DFT results

Compound	System	Functional	Remark	Exit angle of the HCl (loose before the impact) ejected from the front (from the normal) [degrees]	Angle between the outgoing direction of the reflected Ar and the surface normal [°]	Total scattering angle of reflected Ar with respect to the incident beam direction [°]
α-quartz SiO2(0001) slab carrying 9.7 geminal silanols per nm², onto which 5.6 HCl per nm² were placed	one impact of a neutral 25 eV Ar atom, incident along the normal, on a line that passes 1.41 Å from Cl 2.6 Å above the top and 1.92 Å from H 2.7 Å above the top, slab at 0 K	r²SCAN molecular dynamics	not checked against measurements; one trajectory, not a mean	51	21	159